Computed values

CdSn5O6 (cadmium tin oxide), free-standing 2D crystal, at the lattice parameters of MgSn5O6 by PBEsol -> mean nearest-neighbour distance 2.199 Å, vertical distance between the top and bottom atoms 2.495 Å, mean bond length between the Cd site and its 4 nearest neighbours 2.175 Å